Computed values

DD-RSH-CAM run on Al₇BN₈ (Cm), Li interstitial (Liᵢ), ordered alloy finished: distance between Li and its nearest neighbor N in the +1 charge state = 1.83 Å, distance between Li and its nearest neighbor N in the 0 charge state = 1.81 Å